Computed values

Crystal	Space group	System	Method	Result	experiment
CsNbSe₄Tl₂	I-42m	-	r2SCAN+rVV10	mass density 5.94 g/cm³; E_compound − E_competing phases 12 meV atom⁻¹; cohesion energy 3.79 eV per atom	-
Cs₂I₆Pd	Fm-3m	-	r2SCAN+rVV10	V/N 40.0 Å^3/atom	-
F₄Lu₂S	R-3m	-	r2SCAN+rVV10	mass density 8.43 g/cm³; E_compound − E_competing phases 52 meV atom⁻¹; cohesion energy 6.15 eV per atom	-
Nb₂NiO₆	P-31m	-	r2SCAN+U	mass density 5.53 g/cm³	-
CaCrHO₂	P4₂/mnm	-	r2SCAN+rVV10	mass density 3.99 g/cm³; cohesion energy 4.93 eV per atom	-
Zr2Ti2Cu3	P6/mmm	-	GGA-PBEsol	enthalpy of formation -0.14 eV per atom	-
B₂KO₆Ta	Pmn2₁	-	GGA-PBE	enthalpy of formation -2.58 eV per atom	-
GaLuO₃	R3c	-	r²SCAN	mass density 8.71 g/cm³; E_compound − E_competing phases 87 meV atom⁻¹; cohesion energy 6.06 eV per atom	GaLuO3 (phase not stated): density 8.8 g/cm³
AsLiMn₄Se₃	Cm	-	r²SCAN	magnetic moment 0.00 μ_B/atom	-
CoCuNi₅	Cm	double counting: fixed, kelvin: 600	PBEsol+DMFT at 600 K with a fixed double counting	proportion of states on the magnetic ions at the poorer edge of the DMFT band gap, defined as 0 if the gap is absent or set by a broad band 0.0 %	-
Li₂MnO₄Si	Cmc2₁	-	r2SCAN+U	mass density 3.15 g/cm³	-
Al₂Cd₂Te₅	C2	-	HSE	calculated band gap 2.28 eV	-